HSE06 gives tetragonal Ru$_4$AuAl$_5$ in P4/mmm (remark: doubtful: it includes the strain energy of another functional's geometry) a formation energy of -0.82 eV per atom.
SevenNet-0 (machine-learned potential) gives the Cl$_{\mathrm{Se}}$ defect in triclinic Pb$_2$Sn$_2$SeTe$_3$ in P1 (substituted fraction x = 1/4) a substitution energy of -0.74 eV.
PET-MAD-S 1.6 (machine-learned potential) predicts that the Pb$_{\mathrm{In}}$ defect in hexagonal Zr$_5$In in P$\bar{6}$2m (substituted fraction x = 1/6) has a substitution energy of 0.08 eV.
AM05 gives monoclinic LaPtGeSi in P2$_1$/m a density of states within about 0.4 eV of the Fermi level of 0.368 states/eV per atom.
r²SCAN gives the Ag$_{\mathrm{Cu}}^{0}$ defect in tetragonal AgCu$_2$BiF$_8$ in I422 (periodic cell with 24 atoms) (remark: doubtful) a net spin moment of the cell of 2 μB.
r²SCAN gives trigonal LiBaBiI$_6$ in P312 a volume of 44.4 Å³ per atom.
r²SCAN-L predicts that tetragonal TaPd in P4/mmm has a density of states within about 0.2 eV of the Fermi level of 0.773 states/eV per atom and a mean Fermi velocity of 5.239 10⁵ m/s.
SevenNet-l3i5 (machine-learned potential) predicts that monoclinic Sc$_2$Ni$_6$Si in C2/m has a bulk modulus of 154 GPa.
PBEsol+U predicts that the Ni$_{\mathrm{Cu}}$ defect in rhombohedral Ba$_2$CuO$_2$F in R$\bar{3}$m (substituted fraction x = 1/7) has a net spin moment of the cell of 1 μB and a largest spin moment on one atom of 0.893 μB.
PET-OMat-S (machine-learned potential) predicts that tetragonal Ba$_2$Ni$_3$PdP$_8$ in P$\bar{4}$m2 (remark: doubtful: the cell is unstable against strain in DFT) has a shear modulus (Hill average) of 39.21 GPa, a Young's modulus (Hill average) of 103.7 GPa, a Poisson's ratio (Hill average) of 0.322, a longitudinal speed of sound in a polycrystal of 5.364 km/s, a transverse speed of sound in a polycrystal of 2.750 km/s and an elastic Debye temperature of 347.3 K.
r²SCAN+rVV10 gives a monoclinic PbAl$_2$TiO$_6$(001) slab in C2/c (5.5 Å thick film) an ionization potential of 6.31 eV.
r²SCAN gives the (11-20) surface of BaRh2Zn in R3m (4.4 Å film) a surface energy of 1.17 J/m².